Simulation summary

At the PBEsol+DMFT level, double perovskite Sr2CoMoO6 (#87) shows a largest lasting moment of a d shell in the paramagnet of 2.806 μB and a largest instantaneous moment of a d shell of 2.851 μB.

At the PBEsol+DMFT level, Ni substituting for Rh in Nb2IrRh (P4/mmm) (25% Ni) shows a largest lasting moment of a d shell in the paramagnet of 0.084 μB and a largest instantaneous moment of a d shell of 1.722 μB.

At the PBEsol+DMFT level, Cu2Sb-type MnAlGe (P4/nmm) shows a largest lasting moment of a d shell in the paramagnet of 2.132 μB and a largest instantaneous moment of a d shell of 2.695 μB.

According to PBEsol+DMFT, a (0 0 1) slab of Cr-Ag compound CrAg8 (#139) (t_film = 4.1 Å) has a largest lasting moment of a d shell in the paramagnet of 4.777 μB and a largest instantaneous moment of a d shell of 4.802 μB.